Calculations on MnGaGe (P4/nmm, No. 129) with LDA yield a magnetization M of 0.66 μB/atom. In experiments on it, the saturation moment per atom is 0.553 μB (Cu2Sb type).
Calculations on Eu3Zn2Ga (P4/mmm) with r²SCAN yield a density of states within about 0.4 eV of the Fermi energy of 2.135 states/eV per atom, a spin polarization P close to the Fermi level of 72.83 %, an ω<sub>max</sub>(Γ) of the simulation cell of 125.0 cm^-1 and a maximum atom-resolved spin moment of 6.913 μB.
With r²SCAN, we obtain for K<sub>2</sub>Na<sub>2</sub>TiTe<sub>4</sub> (C222, No. 21) a volume of 40.8 Å^3/atom.
With GGA-PBEsol, we obtain for CaMgSi (P6<sub>3</sub>mc, No. 186) an elastic stiffness constant C<sub>33</sub> of 62.27 GPa, an elastic stiffness constant C<sub>44</sub> of 47.73 GPa, a Drude ħω_p (rms average over x, y and z) of 1.514 eV, a free-carrier plasma energy in the ab plane of 1.597 eV, a bare c-axis plasma frequency ω<sub>p</sub>,c of 1.332 eV and a ρ<sub>0λ</sub> averaged over transport directions of 100.7 10⁻¹⁶ Ω m².
With mBEEF, we obtain for CdScAsSe (R3m, No. 160) a calculated lowest direct band-gap energy E<sub>dir</sub> of 2.439 eV.
Calculations on TiSnO<sub>4</sub> (I-4m2, No. 119) ((001) plane strained biaxially by +3%) with r²SCAN yield a volume of 13.0 Å^3/atom.
Calculations on LiIn<sub>3</sub>As<sub>2</sub>Te<sub>2</sub> (P-4m2, No. 115) with PET-OMat-S (machine-learned potential) yield an enthalpy of formation of -0.43 eV/atom.
Calculations on Ba<sub>3</sub>Sr<sub>3</sub>Te<sub>2</sub>Se<sub>4</sub> (C2, No. 5) with LAK (remark: doubtful) yield an electron effective mass of 0.41 m0.